DFT results

| Formula | Space group | Case | experiment | Method | Result |
|---|---|---|---|---|---|
| Ga₄NP₂Sb | Pmm2, orthorhombic | - | - | DFT (r2SCAN) | lattice parameter a 3.787 angstrom; lattice constant b 3.840 angstrom; lattice constant c 10.76 angstrom; ρ 5.058 g/cm3; average distance from each atom to its closest neighbor 2.283 angstrom |
| delta-MoN | P63mc | at 15 GPa | MoN (hexagonal) at ambient pressure: density = 9.18 g/cm³ (theoretical density); MoN (hexagonal, P63mc) at ambient pressure: a = 5.725, c = 5.608 Å (superstructure cell with doubled axes) | DFT (r2SCAN) | lattice parameter a 5.657 angstrom; lattice constant c 5.598 angstrom; ρ 9.416 g/cm3; average distance from each atom to its closest neighbor 2.125 angstrom; minimum first-shell distance around Mo 2.111 angstrom; longest center-to-vertex distance in the Mo coordination polyhedron 2.191 angstrom |
| C₈H₆O₄ | P1̄, triclinic | under an applied pressure of 4 GPa | - | r²SCAN+D3(BJ) | lattice parameter a 6.186 angstrom; lattice constant b 6.720 angstrom; lattice constant c 7.780 angstrom; ρ 1.947 g/cm3; average distance from each atom to its closest neighbor 1.170 angstrom; minimum first-shell distance around C 1.072 angstrom |
| CrCoPt₆ | P4mm, tetragonal | (001) biaxial strain, ε = +2% | - | DFT (r2SCAN) | lattice parameter a 3.964 angstrom; ρ 17.83 g/cm3; average distance from each atom to its closest neighbor 2.735 angstrom; minimum first-shell distance around Cr 2.752 angstrom; longest center-to-vertex distance in the Cr coordination polyhedron 2.803 angstrom; lattice strain perpendicular to the (001) planes -2.239 % |